Q: What does DD-PBE0 on HSE06 geometries give for the (Mn_Ga + Mg_Ga) complex in gallium nitride (charge -1, spin 2, about Cs symmetry, nucleus: N with 1 Mn at 1.89 Å, 2 Ga at 1.92 Å and 1 Mg at 2.09 Å, 1.89 Å from the atom with the most spin)?
A: The isotropic part of the nitrogen-14 hyperfine tensor is -1.01 MHz, the axial part b of the ¹⁴N hyperfine interaction (A∥ = a_iso + 2b) is -1.92 MHz, the e²Qq/h (¹⁴N) is -1.57 MHz and the local spin population from Voronoi analysis is -0.052 electrons.

Q: What does DD-PBE0 on HSE06 geometries give for Pt on Si's site in 3C-SiC (space group F-43m) (3C polytype, charge 0, spin 1, about Cs symmetry, nucleus: C with 4 Si at 1.88 to 1.89 Å, 4.76 Å from the atom with the most spin, mean of 4 alike, the higher in isotropic coupling's size of 2 such) (remark: the ground state is unsure)?
A: The ¹³C isotropic hyperfine parameter a_iso is 5.46 MHz, the ¹³C anisotropic hyperfine parameter b (A∥ = a + 2b) is 0.77 MHz and the local spin population from Voronoi analysis is 0.014 electrons.

Task: estimate the r2SCAN meta-GGA result for substitutional boron on an molybdenum site in a-Mo₂C (sample mean, one value per site) (remark: not checked against measurements; a learned potential made the glass; sites were chosen for an easy hop of the host's atom).
Answer: vacancy exchange barrier with a neighboring Mo vacancy 1.20 eV

Q: What does GGA-PBEsol give for nitrogen-deficient layered hexagonal AlN (no buckling allowed) with Ca at a cation fraction of 6.25% compensated by vacancies at 2.08% of the nitrogen positions (no applied stress, one SQS realization with cell contents Al₄₅Ca₃N₄₇) (remark: not checked against measurements)?
A: The ΔE relative to wurtzite is 147.3 meV per formula unit.

Q: What does optB86b-vdW give for a parallel bilayer of MgCl2 on PtSe2 in AbC CaB stacking (sites lettered from the bottom, anions in capitals, strained to a common lattice) (remark: not checked against measurements; sensitive to the choice of valence shells)?
A: The ΔE relative to AbC AbC stacking is 56.53 meV per unit cell and the d_int (distance between the layers' facing atomic planes) is 3.735 Å.

Q: What does r2SCAN meta-GGA give for a Feᵢ center in quartz-type germania?
A: The closest iron–oxygen distance, charge state +3 is 1.99 Å, the closest iron–oxygen distance, charge state +2 is 1.98 Å and the closest iron–oxygen distance, charge state +1 is 2.01 Å.

Task: estimate the dielectric-dependent range-separated hybrid r²SCAN result for substitutional CH on the Se site in freestanding single-layer 1T-SnSe₂.
Answer: upper limit of the stable charge-state range 1 e and stable charge state, min. -1 e

Q: What does r2SCAN meta-GGA give for a germanium dangling bond back-bonded to three germanium atoms near the interface of HfO₂ with Ge(001) (0.7 Å into the Ge from interface 2, the lower (001) face of Ge against HfO2, total charge 0, reaction: Ge-H + H2O → Ge-OH + H2) (remark: one path at one site in one model; may include a change elsewhere in the stack; only H's modes are counted; not checked against measurements)?
A: The ΔE_ZPE‡ (forward, H) is -0.155 eV, the ZPE correction to the forward barrier (D) is -0.110 eV, the zero-point correction to the reverse barrier with hydrogen is -0.003 eV, the zero-point shift of the backward barrier, ²H is -0.002 eV, the ZPE correction to the reaction energy (H) is -0.152 eV and the zero-point energy contribution to ΔE of reaction, with deuterium is -0.107 eV.